At the NEVPT2 level, β-MgMoO4 [C2/m] shows an E(³T_2) of Ni²⁺ of 0.96 eV, a ³T1(F) crystal-field transition energy of divalent nickel of 1.64 eV and a Ni²⁺ ³T_1(P) band position of 3.27 eV.

At the PBE level, Cs1 Ge2 Pt2 [I4/mmm] shows a formation energy from the elements of -0.45 eV atom⁻¹.